HISS run on CaCu2Al (space group P63/mmc, hexagonal), neutral Cu on the Al site, supercell of 32 atoms finished: N(E) within ~0.4 eV of EF = 0.351 states/eV per atom
DFT-LDA run on Ti2InN (space group P63/mmc), (11-20) surface, 4.6 Å film (remark: doubtful: it includes the strain energy of another functional's geometry) finished: E_surf = 2.2 J m-2
HSE06 hybrid DFT run on SrSbO2Cl (space group Cmcm), (100) surface, 11.3 Å film finished: avg. NN distance rNN = 2.322 Å, vertical distance between the film's topmost and bottommost nuclei = 11.47 Å, shortest interatomic distance = 1.961 Å
DFT (PBEsol) run on HfAgZn (space group I4mm, tetragonal) finished: bulk elastic modulus = 122 GPa
rMS-RPBEl run on La3AgAl3Ge2 (space group P31m, trigonal), neutral Ge vacancy, 27-atom cell, chemical potentials of the pure elements (remark: doubtful: it includes the strain energy of another functional's geometry) finished: E_f = 1.9 eV
v2-sregTM run on Pd6Ag5Bi (space group Cmmm, orthorhombic) finished: N(E) within ~0.4 eV of EF = 0.332 states/eV per atom
HSE06 hybrid DFT run on ferroelectric lithium metaniobate, As dopant on a Nb site, 1-in-8 replacement finished: a = 5.096 Å, c = 13.68 Å, average of the 6 shortest interatomic distances from the doping site = 1.869 Å, volume change per atom = -2.611 %
HSE06 hybrid DFT run on awaruite (Ni3Fe), Nb dopant on a Ni site, 1-in-24 replacement finished: N(E) within ~0.4 eV of EF = 0.247 states/eV per atom, spin polarisation in the vicinity of the Fermi level = -0.28 %, net spin magnetisation per cell = 42.11 μ_B, maximum site-projected spin moment = 3.468 μ_B
HSE06 hybrid DFT run on (10-10) Fe7Co2 surface (space group P-3m1, trigonal), thickness t = 3.4 Å finished: magnetic moment = 2.8 μB per atom
GLLB-SC run on Sc4Se3Te3 (space group C2/m, monoclinic) (remark: doubtful) finished: electron effective mass m* = 0.64 m_0
HSE06 hybrid DFT run on Rb2NiBr4Cl2 (space group I4/mmm, tetragonal), Pt dopant on a Ni site, 1-in-4 replacement (remark: doubtful: it includes the strain energy of another functional's geometry) finished: ΔE_sub = -0.9 eV
rev-vdW-DF2 run on germanium monophosphide (space group P-3m1, trigonal), freestanding sheet, 2-layer finished: electron effective mass m* = 0.34 m_0
MACE-MPA-0 (machine-learned potential) run on (101) La4YSn3 surface (space group I4/mcm, tetragonal), thickness t = 5.6 Å finished: E_surf = 0.7 J m-2
DFT (PBEsol) run on Mn4IrCoSi2 (space group P-4m2, tetragonal), Pt dopant on an Ir site, 1-in-4 replacement finished: ΔE_sub = 0.4 eV
r2SCAN meta-GGA run on Ca3Zn3Cd (space group Imm2, orthorhombic) finished: polycrystalline shear wave velocity = 2.080 km/s, Debye characteristic temperature from elastic data = 235.3 K
r2SCAN-L run on SnZnSe2 (space group P63mc) (remark: doubtful: it includes the strain energy of another functional's geometry) finished: heat of formation = -0.5 eV per atom
DFT (PBEsol) run on rock-salt zinc monoxide (space group Fm-3m, cubic), Ru dopant on a Zn site, 1-in-27 replacement finished: ΔE_sub = 3.3 eV
HISS+SOC run on (11-20) ZnGa4As4S surface (space group R3m, rhombohedral), thickness t = 7.9 Å (remark: doubtful: it includes the strain energy of another functional's geometry) finished: E_surf = 0.7 J m-2
r2SCAN meta-GGA run on (11-20) CaPdZnGa surface (space group R3m, rhombohedral), thickness t = 6.5 Å finished: avg. NN distance rNN = 2.612 Å, vertical distance between the film's topmost and bottommost nuclei = 4.896 Å, shortest interatomic distance = 2.490 Å
r2SCAN meta-GGA run on (110) dilithium metasilicate surface (space group Cmc21, orthorhombic), thickness t = 14.0 Å finished: calculated minimum direct energy gap = 5.059 eV
DFT (PBEsol) run on SrCaMo2O8 (space group I-4m2), neutral Mo vacancy (site 2 of 2), 36-atom cell, from the pure elements finished: E_f = 16.2 eV
MACE-MPA-0 (machine-learned potential) run on GaAl4P2As3 (space group R3m, rhombohedral), neutral P on the As site (site 2 of 3), 70-atom cell, chemical potentials of the pure elements finished: E_f = -0.3 eV
BEEF-vdW run on Pd2Cu2InSn (space group I4mm, tetragonal) (remark: doubtful: it includes the strain energy of another functional's geometry) finished: heat of formation = -0.2 eV per atom
DFT (PBEsol) run on CsPbAs (space group R3m, rhombohedral) (remark: doubtful: it relaxed to a cell whose proportions differ from the given one's by over 8%) finished: lowest Γ-point phonon frequency excluding acoustic modes (imaginary reported as negative) = 58.61 cm-1